First-principles data

TaRuCuCo (Pmmm) (at 7.5 GPa) was studied in vdW-DF-cx, where its magnetic moment equals 0.06 μB per atom.

Li<sub>4</sub>Cr<sub>3</sub>ZnO<sub>8</sub> (R-3m) was studied in PBE+U, where its magnetic moment equals 0.50 μB per atom.

Within PBE+U, Cd<sub>2</sub>NiWO<sub>6</sub> (R-3) is found to have a magnetic moment of 0.00 μB per atom.

Within BLYP, Cr<sub>4</sub>AlS<sub>8</sub> (F-43m) (lattice fixed to that of Mo<sub>4</sub>AlS<sub>8</sub>) is found to have a magnetic moment of 0.78 μB per atom.

Ag<sub>3</sub>CdNiSe<sub>4</sub> (P-43m) (alternating spin-up and spin-down (001) planes) was studied in RPBE, where its magnetic moment equals 0.00 μB per atom.

Within SCAN, CoFePt<sub>2</sub>Ni<sub>4</sub> (Pmmm) (+1.6% (001) biaxial strain) is found to have a magnetic moment of 1.15 μB per atom.

Within PBE, CdFe2O4 (I41/amd) (-2% biaxial strain in the (001) plane) is found to have a magnetic moment of 0.00 μB per atom.

CuMnV<sub>2</sub>Te<sub>7</sub> (C2) was studied in PBEsol, where its magnetic moment equals 0.40 μB per atom.

Within PW91, PbFeO2 (P4/mmm) is found to have a magnetic moment of 0.96 μB per atom.

Within rev-vdW-DF2, Mn<sub>2</sub>SbBr (R3m) is found to have a magnetic moment of 0.00 μB per atom.

Within PBE+U, MnSb<sub>2</sub>FeO<sub>6</sub> (C2/c) is found to have a magnetic moment of 0.10 μB per atom.

Within PBE, MnFePd<sub>3</sub>Ni<sub>3</sub> (P-4m2) (+0.5% uniaxial strain parallel to [110]) is found to have a magnetic moment of 1.21 μB per atom.